compound	system	theory	remark	result
bare alpha-Al2O3 (0001)	surface Al atom (bonded to 5 O; 0.7 Å below the adsorbate-free surface's top heavy atom) beside intact adsorbed SnCl4, adsorbate coverage of 0.73 per nm²	PBEsol ΔSCF on r²SCAN+rVV10 geometries	its lab check passed, but had no case like this; partly dissociated, with a bond stretched by over 18%; its calibration, in a metal, may not carry over; at best metastable, as a reacted form is lower	binding energy Eb of the aluminum 2p3/2 level with respect to the vacuum level of the surface without adsorbates (calibrated to one measured line) 78.31 eV
clean (111) surface of aluminum	surface Al atom (bonded to 8 Al, and to C of the adsorbate; 0.1 Å above the adsorbate-free surface's top heavy atom; one of 2 alike) beside reacted W(CO)6 (split into C6O5W (on Al) and O (on Al)), adsorbate coverage of 0.91 per nm²	PBEsol ΔSCF on r²SCAN+rVV10 geometries	its lab check passed, but had no case like this; other products may be lower	Al 2p3/2 binding energy (referenced to the Fermi level, calibrated to one measured line) 72.51 eV; ΔBE(Al 2p3/2) vs. the substrate peak -0.13 eV